Computed values

At the GFN1-xTB (tight binding) level, tetragonal AgCu$_{2}$I$_{4}$ [P$\bar{4}$2m] ((001) in-plane biaxial strain of +2.4%) (remark: without LO-TO splitting) shows a highest zone-center phonon of 187 cm-1.

At the r²SCAN level, rhombohedral LaLiSTe [R$\bar{3}$m] (+1.5% (10$\bar{1}$0) biaxial strain, out-of-plane dimension fixed) (remark: without LO-TO splitting) shows a highest zone-center phonon of 298 cm-1.

At the PBEsol level, monoclinic In$_{3}$Ga$_{2}$P$_{2}$Sb$_{3}$ [C2] ((010) in-plane biaxial strain of -1.6%) (remark: without LO-TO splitting) shows a highest zone-center phonon of 339 cm-1.

At the HSE12s+SOC level, cubic SrYAl$_{4}$ [F$\bar{4}$3m] (remark: without LO-TO splitting) shows a highest zone-center phonon of 344 cm-1.

According to PET-MAD-S 1.6+D3(BJ) (machine-learned potential), monoclinic ScSbSeTe$_{2}$ [C2/m] (remark: without LO-TO splitting) has a highest zone-center phonon of 249 cm-1.

At the r²SCAN level, stannite-type Cu$_{2}$CdGeTe$_{4}$ (remark: without LO-TO splitting) shows a highest zone-center phonon of 222 cm-1.

According to SevenNet-0 (machine-learned potential), MgY2F8 [C2/m] (remark: without LO-TO splitting) has a highest zone-center phonon of 577 cm-1.

According to PBEsol, Ga5Al3Sb4As4 [Amm2] (+3% uniaxial strain along [100]) (remark: without LO-TO splitting) has a highest zone-center phonon of 331 cm-1.